Calculated properties

| formula | symmetry | case | theory | remark | result |
|---|---|---|---|---|---|
| tetragonal AgBa8As5 | I-4, tetragonal | point defect Ge_{As} (site 1 of 2), 20% Ge substitution | B1WC | doubtful: differences from other cells or methods may come from unequal k-meshes, smearings or other settings | highest spin magnetic moment among all atomic sites 0.270 μ_B |
| tetragonal ordered YZn2Ga0.5Al1.5 | P-4m2, tetragonal | neutral point defect Y_{i}, 30-site supercell, all Δμ = 0 relative to the elemental phases | r²SCAN+SOC | doubtful: it includes the strain energy of another functional's geometry | E_f 3.88 eV |
| monoclinic SnF3 | C2/c, monoclinic | point defect O_{F} (site 1 of 3), 1 out of 36 | WC | - | computed largest spacing between adjacent energy levels near the Fermi level 1.362 eV; computed E_gap (HOMO-LUMO) 0.207 eV |
| SrPdSi3 | I4mm | - | HSE06 | - | computed band gap 0.00 eV |
| rhombohedral Sn4AgPd2(10-11) surface | R-3m, rhombohedral | d_slab = 3.7 Å | PBEsol | doubtful | electronic DOS in a window of about ±0.2 eV centered on the Fermi energy 0.723 states/eV per atom |
| tetragonal Cu4ScP2 | P42/mnm, tetragonal | neutral point defect P_{Cu}, 28 atoms/cell | r²SCAN | - | average outward relaxation of the first-neighbor shell around the defect 0.041 Å; maximum host-atom displacement 0.445 Å |
| La3Y5S8 | R-3m | neutral S vacancy (next to 2 La and 4 Y), 32-atom cell, from the pure elements | r²SCAN | - | E_f 4.72 eV |
| Sc2GaAlN4 | Cm | - | r²SCAN | - | lattice parameter along the a axis 11.31 Å; cell length b 3.364 Å; cell length c 6.049 Å |